Simulation summary

La4MgMo2O12 [P-1] by r²SCAN+U (remark: without scattering by spins) => a-axis lattice thermal conductivity κ_lat at 300 K (r2SCAN+U, phonon BTE) 2.56 W m-1 K-1, b-axis κL at 300 K from the phonon BTE with r2SCAN+U 1.95 W m-1 K-1, κph ∥ c (300 K, BTE, r2SCAN with Hubbard U) 2.63 W m-1 K-1, largest principal value of the r2SCAN+U BTE lattice thermal conductivity tensor at 300 K 2.67 W m-1 K-1, average κL at 300 K without isotope scattering (r2SCAN+U, phonon BTE) 2.38 W m-1 K-1
Mn3NiLi2O8 [R-3m] by r²SCAN+U (remark: without scattering by spins) => a-axis lattice thermal conductivity κ_lat at 300 K (r2SCAN+U, phonon BTE) 31.71 W m-1 K-1, b-axis κL at 300 K from the phonon BTE with r2SCAN+U 31.71 W m-1 K-1, κph ∥ c (300 K, BTE, r2SCAN with Hubbard U) 22.54 W m-1 K-1, largest principal value of the r2SCAN+U BTE lattice thermal conductivity tensor at 300 K 31.71 W m-1 K-1, average κL at 300 K without isotope scattering (r2SCAN+U, phonon BTE) 29.23 W m-1 K-1
Ni2La2O5 [C2/c] by r²SCAN+U (remark: without scattering by spins) => a-axis lattice thermal conductivity κ_lat at 300 K (r2SCAN+U, phonon BTE) 3.33 W m-1 K-1, b-axis κL at 300 K from the phonon BTE with r2SCAN+U 2.41 W m-1 K-1, κph ∥ c (300 K, BTE, r2SCAN with Hubbard U) 2.96 W m-1 K-1, largest principal value of the r2SCAN+U BTE lattice thermal conductivity tensor at 300 K 3.35 W m-1 K-1, average κL at 300 K without isotope scattering (r2SCAN+U, phonon BTE) 2.91 W m-1 K-1
popovite (Cu5O10As2) by r²SCAN+U (remark: without scattering by spins) => a-axis lattice thermal conductivity κ_lat at 300 K (r2SCAN+U, phonon BTE) 1.98 W m-1 K-1, b-axis κL at 300 K from the phonon BTE with r2SCAN+U 1.43 W m-1 K-1, κph ∥ c (300 K, BTE, r2SCAN with Hubbard U) 1.85 W m-1 K-1, largest principal value of the r2SCAN+U BTE lattice thermal conductivity tensor at 300 K 2.62 W m-1 K-1, average κL at 300 K without isotope scattering (r2SCAN+U, phonon BTE) 1.89 W m-1 K-1
W2SrO6 [C2/m] by r²SCAN+U (remark: without scattering by spins) => a-axis lattice thermal conductivity κ_lat at 300 K (r2SCAN+U, phonon BTE) 5.19 W m-1 K-1, b-axis κL at 300 K from the phonon BTE with r2SCAN+U 5.80 W m-1 K-1, κph ∥ c (300 K, BTE, r2SCAN with Hubbard U) 3.06 W m-1 K-1, largest principal value of the r2SCAN+U BTE lattice thermal conductivity tensor at 300 K 5.80 W m-1 K-1, average κL at 300 K without isotope scattering (r2SCAN+U, phonon BTE) 4.71 W m-1 K-1
SrMgCr(PO4)2 [P-1] by r²SCAN+U (remark: without scattering by spins) => a-axis lattice thermal conductivity κ_lat at 300 K (r2SCAN+U, phonon BTE) 1.84 W m-1 K-1, b-axis κL at 300 K from the phonon BTE with r2SCAN+U 2.18 W m-1 K-1, κph ∥ c (300 K, BTE, r2SCAN with Hubbard U) 1.77 W m-1 K-1, largest principal value of the r2SCAN+U BTE lattice thermal conductivity tensor at 300 K 2.38 W m-1 K-1, average κL at 300 K without isotope scattering (r2SCAN+U, phonon BTE) 1.90 W m-1 K-1
Ta2NiMg2O8 [C2/c] by r²SCAN+U (remark: without scattering by spins) => a-axis lattice thermal conductivity κ_lat at 300 K (r2SCAN+U, phonon BTE) 4.98 W m-1 K-1, b-axis κL at 300 K from the phonon BTE with r2SCAN+U 5.23 W m-1 K-1, κph ∥ c (300 K, BTE, r2SCAN with Hubbard U) 6.81 W m-1 K-1, largest principal value of the r2SCAN+U BTE lattice thermal conductivity tensor at 300 K 6.97 W m-1 K-1, average κL at 300 K without isotope scattering (r2SCAN+U, phonon BTE) 5.70 W m-1 K-1
delafossite silver ferrite [R-3m] by r²SCAN+U (remark: without scattering by spins) => a-axis lattice thermal conductivity κ_lat at 300 K (r2SCAN+U, phonon BTE) 17.25 W m-1 K-1, b-axis κL at 300 K from the phonon BTE with r2SCAN+U 17.25 W m-1 K-1, κph ∥ c (300 K, BTE, r2SCAN with Hubbard U) 26.79 W m-1 K-1, largest principal value of the r2SCAN+U BTE lattice thermal conductivity tensor at 300 K 26.79 W m-1 K-1, average κL at 300 K without isotope scattering (r2SCAN+U, phonon BTE) 20.62 W m-1 K-1
CuMg30MnO32 [P4/mmm] by r²SCAN+U (remark: without scattering by spins) => a-axis lattice thermal conductivity κ_lat at 300 K (r2SCAN+U, phonon BTE) 24.83 W m-1 K-1, b-axis κL at 300 K from the phonon BTE with r2SCAN+U 24.83 W m-1 K-1, κph ∥ c (300 K, BTE, r2SCAN with Hubbard U) 27.81 W m-1 K-1, largest principal value of the r2SCAN+U BTE lattice thermal conductivity tensor at 300 K 27.81 W m-1 K-1, average κL at 300 K without isotope scattering (r2SCAN+U, phonon BTE) 26.79 W m-1 K-1
barium monoferrite (BaFe2O4) [Cmc21] by r²SCAN+U (remark: without scattering by spins) => a-axis lattice thermal conductivity κ_lat at 300 K (r2SCAN+U, phonon BTE) 2.25 W m-1 K-1, b-axis κL at 300 K from the phonon BTE with r2SCAN+U 2.08 W m-1 K-1, κph ∥ c (300 K, BTE, r2SCAN with Hubbard U) 2.51 W m-1 K-1, largest principal value of the r2SCAN+U BTE lattice thermal conductivity tensor at 300 K 2.51 W m-1 K-1, average κL at 300 K without isotope scattering (r2SCAN+U, phonon BTE) 2.28 W m-1 K-1
Nb2CoMg2O8 [C2/c] by r²SCAN+U (remark: without scattering by spins) => a-axis lattice thermal conductivity κ_lat at 300 K (r2SCAN+U, phonon BTE) 4.60 W m-1 K-1, b-axis κL at 300 K from the phonon BTE with r2SCAN+U 4.81 W m-1 K-1, κph ∥ c (300 K, BTE, r2SCAN with Hubbard U) 6.29 W m-1 K-1, largest principal value of the r2SCAN+U BTE lattice thermal conductivity tensor at 300 K 6.41 W m-1 K-1, average κL at 300 K without isotope scattering (r2SCAN+U, phonon BTE) 5.24 W m-1 K-1
spinel cobalt chromite by r²SCAN+U (remark: without scattering by spins) => a-axis lattice thermal conductivity κ_lat at 300 K (r2SCAN+U, phonon BTE) 54.06 W m-1 K-1, b-axis κL at 300 K from the phonon BTE with r2SCAN+U 54.06 W m-1 K-1, κph ∥ c (300 K, BTE, r2SCAN with Hubbard U) 54.06 W m-1 K-1, largest principal value of the r2SCAN+U BTE lattice thermal conductivity tensor at 300 K 54.06 W m-1 K-1, average κL at 300 K without isotope scattering (r2SCAN+U, phonon BTE) 54.49 W m-1 K-1
manganese orthotitanate (Mn2TiO4) [P4322] by r²SCAN+U (remark: without scattering by spins) => a-axis lattice thermal conductivity κ_lat at 300 K (r2SCAN+U, phonon BTE) 6.91 W m-1 K-1, b-axis κL at 300 K from the phonon BTE with r2SCAN+U 6.91 W m-1 K-1, κph ∥ c (300 K, BTE, r2SCAN with Hubbard U) 7.29 W m-1 K-1, largest principal value of the r2SCAN+U BTE lattice thermal conductivity tensor at 300 K 7.29 W m-1 K-1, average κL at 300 K without isotope scattering (r2SCAN+U, phonon BTE) 7.04 W m-1 K-1
manganese orthogermanate (Mn2GeO4) [Pnma] by r²SCAN+U (remark: without scattering by spins) => a-axis lattice thermal conductivity κ_lat at 300 K (r2SCAN+U, phonon BTE) 2.31 W m-1 K-1, b-axis κL at 300 K from the phonon BTE with r2SCAN+U 4.44 W m-1 K-1, κph ∥ c (300 K, BTE, r2SCAN with Hubbard U) 4.69 W m-1 K-1, largest principal value of the r2SCAN+U BTE lattice thermal conductivity tensor at 300 K 4.69 W m-1 K-1, average κL at 300 K without isotope scattering (r2SCAN+U, phonon BTE) 3.85 W m-1 K-1
V3Cr2Li5O10 [P-1] by r²SCAN+U (remark: without scattering by spins) => a-axis lattice thermal conductivity κ_lat at 300 K (r2SCAN+U, phonon BTE) 8.28 W m-1 K-1, b-axis κL at 300 K from the phonon BTE with r2SCAN+U 8.99 W m-1 K-1, κph ∥ c (300 K, BTE, r2SCAN with Hubbard U) 9.04 W m-1 K-1, largest principal value of the r2SCAN+U BTE lattice thermal conductivity tensor at 300 K 9.13 W m-1 K-1, average κL at 300 K without isotope scattering (r2SCAN+U, phonon BTE) 8.72 W m-1 K-1
zinc germanate (Zn2GeO4) [Imma] by r²SCAN+U => a-axis lattice thermal conductivity κ_lat at 300 K (r2SCAN+U, phonon BTE) 13.69 W m-1 K-1, b-axis κL at 300 K from the phonon BTE with r2SCAN+U 11.36 W m-1 K-1, κph ∥ c (300 K, BTE, r2SCAN with Hubbard U) 11.30 W m-1 K-1, largest principal value of the r2SCAN+U BTE lattice thermal conductivity tensor at 300 K 13.69 W m-1 K-1, phonon mean free path at 50% cumulative lattice thermal conductivity at 300 K (BTE, r2SCAN+U) 79.9 nm, average κL at 300 K without isotope scattering (r2SCAN+U, phonon BTE) 12.38 W m-1 K-1